amorphous InGaZnO4 quenched at 270 K/ps, O atom (bonded to 1 In and 2 Ga at 1.84 to 2.06 Å), pristine structure from quench run 2 by HSE06 on r2SCAN geometries (remark: such values missed their lab check; a learned potential made the glass) => oxygen-17 quadrupolar coupling C_Q 5.79 MHz